Simulation summary

Within vdW-DF-cx, Ti2CuAl3 (space group R-3m, rhombohedral) is found to have a magnetic moment of 0.08 μ_B/atom.
Within PBEsol+SOC, Ra2AuInO4 (space group P4/mmm, tetragonal) (+1.5% biaxial strain in the (110) plane) is found to have a strain energy of 4.398 meV per atom and an average in-plane stress (tensile positive) of 2.586 GPa.
Within r²SCAN+SOC, AgCu2AsTe4 (space group I-42m) is found to have a volume of 28.1 A^3/atom.
Within r2SCAN, Sc6Pt4AlGa (space group C2/m, monoclinic) is found to have an average distance between Al and its 12 nearest neighbours of 2.959 Å and an average distance between Ga and its 12 nearest neighbours of 2.975 Å.
Within SevenNet-0 (machine-learned potential), BaAu2SiO3Se (space group P1, triclinic) is found to have a Voigt–Reuss–Hill shear modulus of 7.69 GPa, an E_Hill of 20.45 GPa, a VRH Poisson's ratio of 0.329, a longitudinal wave velocity of the polycrystalline aggregate of 2.110 km s⁻¹, a polycrystalline transverse sound velocity of 1.065 km s⁻¹ and an elastic-constant Debye temperature T_D of 128.8 K.
Within HSE06, Rb2As2Cl3F5 (space group P1, triclinic) (remark: doubtful) is found to have a direction-averaged hole mass m_h (harmonic mean) of 6.529 mₑ.
RbAgGaF6 (space group C2) was studied in PBEsol, where its heat of formation equals -2.17 eV atom⁻¹.
FrRuF6 (space group R-3m, rhombohedral) was studied in HSE03 (remark: doubtful), where its direction-averaged hole mass m_h (harmonic mean) equals 8.861 mₑ.
Within RPA@r²SCAN, HfTaN (space group P3m1, trigonal) is found to have a heat of formation of -1.12 eV atom⁻¹.
TiV2Ru (space group F-43m, cubic) (at 6 GPa) was studied in LAK, where its N(E) within ~0.2 eV of E_F equals 1.194 states/eV per atom and its mean carrier speed at the Fermi energy equals 3.544 10⁵ m/s.
MgWF6 (space group Fm-3m, cubic) was studied in r2SCAN (remark: doubtful: the average over energy may be far from the value at the Fermi level itself, and can even change the other way), where its N(E) within ~0.2 eV of E_F equals 1.826 states/eV per atom.
Within AM05, BaLaNO (space group R3m, rhombohedral) (+0.5% biaxial strain in the (10-10) plane) is found to have a calculated electronic band gap of 0.83 eV.